Computed values

1. interstitial C near the interface of nitrided SiO2 on 4H-SiC(11-20), 2.3 Å into the 4H-SiC from interface 2, bonded to 1 C + 1 N + 1 Si at charge +2, bonded to 4 Si at charge -1: HSE (remark: one site in one model; the defect moves or rebonds away from this site; its depth differs with its charge; this method missed its lab check) U_eff (q = +1) 1.33 eV, U_eff (q = 0) 1.96 eV